Calculated properties

formula, symmetry, system, functional, formation energy [eV per atom], lab value
Sb2O3, Pccn, no spin, r²SCAN+rVV10, -1.45, "Sb2O3 (valentinite, Pccn): formation enthalpy -166.9 kcal/mol, or -1.447 eV/atom"
Li2SiN2, Ibam, -, HSE06 hybrid DFT, -0.91, -
Li2OsZn3, P-3m1, -, r2SCAN meta-GGA, -0.09, -
YAgTe2, Fd-3m, -, r2SCAN meta-GGA, -1.03, -
NaYO₂, "P6₃/mmc, #194", -, GGA-PBE, -2.77, -
ordered Zr₀.₂Ti₀.₈C, "R3̄m, #166", -, r2SCAN meta-GGA, -0.94, -
RbF, "P6₃/mmc, #194", -, GGA-PBE, -2.62, "RbF (Fm-3m): formation enthalpy -133.2 kcal/mol, or -2.888 eV/atom (from solid metal and gaseous halogen)"
antiperovskite Cr₃GaN, -, NSP calculation, r2SCAN meta-GGA, -0.11, -
ordered AuI₀.₅Cl₀.₅, "I4₁md, #109", -, rev-vdW-DF2, -0.12, -
LiSc₂Mg₂Ti₂C, "R3̄m, #166", -, GGA-PBEsol, -0.21, -
CaB₆O₁₀, "P1, #1", -, r2SCAN meta-GGA, -2.63, -
Li₂Pd, "Fm3̄m, #225", -, optB86b-vdW, -0.10, -
Hf3Re3Si2C, P-62m, -, r2SCAN meta-GGA, -0.55, -
LiNiF₃, "Pnma, #62", -, DFT-LDA, -2.30, -
Gd₂Pt₂BiSb, "P4̄m2, #115", -, r2SCAN meta-GGA, -1.21, -
SrBeGe2S6, P1, -, r2SCAN meta-GGA, -0.96, -